{"formula": "AlInP2(001) [zincblende (100)] covered by cubic cadmium sulfide (100), lattice match 4", "xc": "r²SCAN+rVV10 with HSE06 band edges", "remark": "not checked against measurements", "Ev(CdS) - Ev(AlInP2) [eV]": -0.60, "Ec(CdS) - Ec(AlInP2) [eV]": -0.68}
{"formula": "F-43m GaP(110) on Fm-3m RbCl(110)", "xc": "r²SCAN+rVV10 with HSE06 band edges", "Ev(GaP) - Ev(RbCl) [eV]": 3.99, "Ec(GaP) - Ec(RbCl) [eV]": -0.09}
{"formula": "largely disordered Ba3Re/a-HfO2, interfacial oxygen 7 nm⁻²", "xc": "DFT-r2SCAN", "remark": "a learned potential made the glass", "work function Φ of the detached electrode [eV]": 2.553}
{"formula": "Al(111) on N-ended Ta2N(−12−11) (ε-Fe2N structure)", "xc": "r²SCAN+rVV10", "interface distance d_int [Å]": 1.22}
{"formula": "Ir(111) on Sn-ended SrSnO3(010) (orthorhombic perovskite structure)", "xc": "r²SCAN+rVV10", "interface distance d_int [Å]": 2.09}
{"formula": "crystalline copper/a-HfSiO4, interfacial oxygen 7 nm⁻²", "xc": "DFT-r2SCAN", "remark": "a learned potential made the glass", "work function Φ of the detached electrode [eV]": 5.335, "unrelaxed work of separation [J/m2]": 1.756}
{"formula": "P63mc ZnO(11-20) on I-42m Ag2ZnSnS4(001)", "xc": "r²SCAN+rVV10", "work of interfacial separation [J/m2]": 0.99, "minimum distance across the interface d_min [Å]": 2.21, "interfacial dipole [eV]": 0.73}
{"formula": "titanium nitride (001) bonded to wurtzite-structured beryllium oxide (10−10)", "xc": "r²SCAN+rVV10", "remark": "this method failed a lab check: a work of adhesion's change between two substrates", "work of separation (WoS) [J/m2]": 0.74, "work of adhesion Wad (at most 2γ_metal) [J/m2]": 0.74, "wetting angle [deg]": 126}